hybrid DFT (HSE06) predicts that CsKAg2ZrS4 in P2 (+1.2% biaxial strain in the (010) plane) has a calculated min. direct gap of 3.464 eV.
hybrid DFT (HSE06) predicts that Au4Se4Br3F in P1 has a calculated min. direct gap of 1.402 eV and a directionally averaged hole effective mass (harmonic mean) of 1.484 m_0.
revTPSS gives rhombohedral Zn2Mg3O5 in No. 166 (pressurized to 2 GPa) a calculated min. direct gap of 2.990 eV.
DFT (LDA) predicts that monoclinic Y2B2O4SeS in No. 8 has a calculated min. direct gap of 2.822 eV.
hybrid DFT (HSE06) predicts that monoclinic AlYPAs in No. 9 has a calculated min. direct gap of 0.429 eV and a directionally averaged hole effective mass (harmonic mean) of 0.241 m_0.
evGW0@r2SCAN predicts that Be2Zn3S4Se in I-4m2 (+2.4% shear strain between [100] and [001]) has a calculated min. direct gap of 4.305 eV.
DFT (PBEsol) predicts that monoclinic BiSrBS4 in No. 12 (biaxial ε∥ = -2.4%, (100) plane) has a calculated min. direct gap of 1.377 eV.
DFT (LDA) predicts that CsRbK2Se2 in P4mm has a calculated min. direct gap of 1.644 eV.